DFT results

gas-phase reaction CH3CH2OH → CH3CHOH + H; a collision-limit estimate on PBE0-D3(BJ) with Lindemann falloff (remark: not checked against measurements); log10 of an upper bound on the rate constant in s⁻¹ (300 °C, in 100 Pa of N2): -17.0
gas-phase reaction CH3CH(CH3)CH(CH3)CH3 → CH3CH(CH3)CHCH3 + CH3; a collision-limit estimate on ωB97M-V//PBE0-D3(BJ) with Lindemann falloff (remark: not checked against measurements); log10 of an upper bound on the rate constant in s⁻¹ (300 °C, in 100 Pa of N2): -13.1
the gas-phase reaction SiH3CH2CHCH2 → SiH3CHCHCH2 + H; a collision-limit estimate on PBE0-D3(BJ) with Lindemann falloff (remark: not checked against measurements); log10 of an upper bound on the rate constant in s⁻¹ (300 °C, in 100 Pa of N2): -14.4
gas-phase reaction Ir(hfac)(CO)2 → Ir(hfac)(CO) + CO, hfac: hexafluoroacetylacetonate; a collision-limit estimate on PBE0-D3(BJ) with Lindemann falloff (remark: not checked against measurements); log10 of an upper bound on the rate constant in s⁻¹ (300 °C, in 100 Pa of N2): -9.0
the gas-phase reaction MoOCl2 → MoOCl + Cl; a collision-limit estimate on ωB97M-V//PBE0-D3(BJ) with Lindemann falloff (remark: not checked against measurements); log10 of an upper bound on the rate constant in s⁻¹ (300 °C, in 100 Pa of N2): -25.4
the gas-phase reaction Al(C2H5)F2 → AlF2 + C2H5; a collision-limit estimate on PBE0-D3(BJ) with Lindemann falloff (remark: not checked against measurements); log10 of an upper bound on the rate constant in s⁻¹ (300 °C, in 100 Pa of N2): -9.6
gas-phase reaction OCHCHCO → OCCHCO + H; a collision-limit estimate on CCSD(T)//PBE0-D3(BJ) with Lindemann falloff (remark: not checked against measurements); log10 of an upper bound on the rate constant in s⁻¹ (300 °C, in 100 Pa of N2): -17.3
gas-phase reaction SiI3CH2CHCH2 → CH2CHCH2 + SiI3; a collision-limit estimate on CCSD(T)//PBE0-D3(BJ) with Lindemann falloff (remark: not checked against measurements; the program warned about an electronic state); log10 of an upper bound on the rate constant in s⁻¹ (300 °C, in 100 Pa of N2): -7.7
gas-phase reaction Al(N(CH3)2)2(iPr-amd) → Al(CH3CH(CH3)NC(CH3)NCHCH3)(N(CH3)2)2 + CH3, iPr-amd: N,N'-diisopropylacetamidinate; a collision-limit estimate on ωB97M-V//PBE0-D3(BJ) with Lindemann falloff (remark: not checked against measurements); log10 of an upper bound on the rate constant in s⁻¹ (300 °C, in 100 Pa of N2): -10.1
the gas-phase reaction cyclo[C(CH3)(SiCl3)CHCHCHCH] → cyclo[C(SiCl3)CHCHCHCH] + CH3; a collision-limit estimate on CCSD(T)//PBE0-D3(BJ) with Lindemann falloff (remark: not checked against measurements); log10 of an upper bound on the rate constant in s⁻¹ (300 °C, in 100 Pa of N2): -7.7
the gas-phase reaction HfF4 → HfF3 + F; a collision-limit estimate on ωB97M-V//PBE0-D3(BJ) with Lindemann falloff (remark: not checked against measurements); log10 of an upper bound on the rate constant in s⁻¹ (300 °C, in 100 Pa of N2): -43.1
gas-phase reaction CH3NH2 → CH3 + NH2; a collision-limit estimate on r2SCAN-D4//PBE0-D3(BJ) with Lindemann falloff (remark: not checked against measurements); log10 of an upper bound on the rate constant in s⁻¹ (300 °C, in 100 Pa of N2): -13.9
gas-phase reaction PtF5 → PtF4 + F; a collision-limit estimate on CCSD(T)//PBE0-D3(BJ) with Lindemann falloff (remark: not checked against measurements; the program warned about an electronic state; spin-orbit coupling is treated only roughly); log10 of an upper bound on the rate constant in s⁻¹ (300 °C, in 100 Pa of N2): 0.7
the gas-phase reaction Al(CH3CH(CH2)CH3)2Cp → Al(CH3CH(CH2)CH3)Cp + CH3CH(CH2)CH3; a collision-limit estimate on PBE0-D3(BJ) with Lindemann falloff (remark: not checked against measurements); log10 of an upper bound on the rate constant in s⁻¹ (300 °C, in 100 Pa of N2): -6.1
gas-phase reaction CH3NCO → CH3 + NCO; a collision-limit estimate on ωB97M-V//PBE0-D3(BJ) with Lindemann falloff (remark: not checked against measurements); log10 of an upper bound on the rate constant in s⁻¹ (300 °C, in 100 Pa of N2): -17.7
gas-phase reaction Al(Me-amd)(CH3)2 → Al(CH3)2 + Me-amd, Me-amd: N,N'-dimethylacetamidinate; a collision-limit estimate on r2SCAN-D4//PBE0-D3(BJ) with Lindemann falloff (remark: not checked against measurements); log10 of an upper bound on the rate constant in s⁻¹ (300 °C, in 100 Pa of N2): -23.4
gas-phase reaction Ru(C6H6)(tmm) → Ru(C6H6) + tmm, tmm: trimethylenemethane; a collision-limit estimate on PBE0-D3(BJ) with Lindemann falloff (remark: not checked against measurements; a species has a lower, rearranged form); log10 of an upper bound on the rate constant in s⁻¹ (300 °C, in 100 Pa of N2): -21.2
gas-phase reaction CH3NCNCH3 → CH3NC + CH3N; a collision-limit estimate on ωB97M(2)//PBE0-D3(BJ) with Lindemann falloff (remark: not checked against measurements; the products need a change of spin); log10 of an upper bound on the rate constant in s⁻¹ (300 °C, in 100 Pa of N2): -11.7
the gas-phase reaction Al(CH3CH(CH3)O)(C2H5)2 → Al(CH3CH(CH3)O)(C2H5)(CH2) + CH3; a collision-limit estimate on CCSD(T)//PBE0-D3(BJ) with Lindemann falloff (remark: not checked against measurements); log10 of an upper bound on the rate constant in s⁻¹ (300 °C, in 100 Pa of N2): -11.8
the gas-phase reaction Al(CH3)F2 → AlF2 + CH3; a collision-limit estimate on r2SCAN-D4//PBE0-D3(BJ) with Lindemann falloff (remark: not checked against measurements); log10 of an upper bound on the rate constant in s⁻¹ (300 °C, in 100 Pa of N2): -12.9
the gas-phase reaction cyclo[C(CH(CH3)2)CH2CH2CH(CH3)CH2CH] → cyclo[C(CHCH3)CH2CH2CH(CH3)CH2CH] + CH3; a collision-limit estimate on ωB97M(2)//PBE0-D3(BJ) with Lindemann falloff (remark: not checked against measurements); log10 of an upper bound on the rate constant in s⁻¹ (300 °C, in 100 Pa of N2): -9.7
gas-phase reaction SiBr2Cl2 → SiBrCl2 + Br; a collision-limit estimate on PBE0-D3(BJ) with Lindemann falloff (remark: not checked against measurements); log10 of an upper bound on the rate constant in s⁻¹ (300 °C, in 100 Pa of N2): -17.1
the gas-phase reaction Co(EtCp)2 → Co + [CH3][CH2][C]1[CH][CH][CH]([CH]2[CH][CH][CH][C]2[CH2][CH3])[CH]1; transition-state theory on ωB97M(2)//PBE0-D3(BJ) with Lindemann falloff (remark: the same calculation in ωB97M-V missed its lab check on main-group rates; the saddle lies below the separated products; far from the other functionals; a ground state's spin is unsure; a bond opens before this saddle, over an unknown barrier; the products need a change of spin); log10 of an upper bound on the rate constant in s⁻¹ (300 °C, in 100 Pa of N2): -32.3
the gas-phase reaction Al(CH3CH(CH2)CH3)2(Me-amd) → Al(CH3CH(CH2)CH3)2 + Me-amd, Me-amd: N,N'-dimethylacetamidinate; a collision-limit estimate on ωB97M-V//PBE0-D3(BJ) with Lindemann falloff (remark: not checked against measurements); log10 of an upper bound on the rate constant in s⁻¹ (300 °C, in 100 Pa of N2): -26.1
the gas-phase reaction CH3NC(CH3)NCH2 → CH3C(N)NCH2 + CH3; a collision-limit estimate on PBE0-D3(BJ) with Lindemann falloff (remark: not checked against measurements); log10 of an upper bound on the rate constant in s⁻¹ (300 °C, in 100 Pa of N2): -9.6
the gas-phase reaction AlH2Cp → AlHCp + H; a collision-limit estimate on ωB97M-V//PBE0-D3(BJ) with Lindemann falloff (remark: not checked against measurements); log10 of an upper bound on the rate constant in s⁻¹ (300 °C, in 100 Pa of N2): -14.1
gas-phase reaction Al(iPr-amd)(CH3)2 → Al(CH3CH(CH3)NC(CH3)NCHCH3)(CH3)2 + CH3, iPr-amd: N,N'-diisopropylacetamidinate; a collision-limit estimate on CCSD(T)//PBE0-D3(BJ) with Lindemann falloff (remark: not checked against measurements); log10 of an upper bound on the rate constant in s⁻¹ (300 °C, in 100 Pa of N2): -10.0
gas-phase reaction AlH2Cp → AlH2 + Cp; a collision-limit estimate on ωB97M(2)//PBE0-D3(BJ) with Lindemann falloff (remark: not checked against measurements); log10 of an upper bound on the rate constant in s⁻¹ (300 °C, in 100 Pa of N2): -12.5
gas-phase reaction Rh(EtCp)(chd) → Rh(cyclo[CH2CHCHCHCHCH]) + cyclo[C(CH2CH3)CHCH2CHCH], chd: 1,3-cyclohexadiene; transition-state theory on CCSD(T)//PBE0-D3(BJ) with Lindemann falloff (remark: the same calculation in ωB97M-V missed its lab check on main-group rates; the saddle lies below the separated products; a ground state's spin is unsure; a bond opens before this saddle, over an unknown barrier); log10 of an upper bound on the rate constant in s⁻¹ (300 °C, in 100 Pa of N2): -14.4
gas-phase reaction Al(CH3CH(CH3)O)(C2H5)2 → Al(C2H5)2 + CH3CH(CH3)O; a collision-limit estimate on r2SCAN-D4//PBE0-D3(BJ) with Lindemann falloff (remark: not checked against measurements); log10 of an upper bound on the rate constant in s⁻¹ (300 °C, in 100 Pa of N2): -22.3
gas-phase reaction CH3CHNCH3 → CH3CHNCH2 + H; a collision-limit estimate on ωB97M(2)//PBE0-D3(BJ) with Lindemann falloff (remark: not checked against measurements); log10 of an upper bound on the rate constant in s⁻¹ (300 °C, in 100 Pa of N2): -17.3
gas-phase reaction Al(MeCp)Cl2 → AlHCl2 + cyclo[C(CH2)CHCHCHCH]; transition-state theory on CCSD(T)//PBE0-D3(BJ) with Lindemann falloff (remark: the same calculation in ωB97M-V missed its lab check on main-group rates; a bond opens before this saddle, over an unknown barrier); log10 of an upper bound on the rate constant in s⁻¹ (300 °C, in 100 Pa of N2): -6.3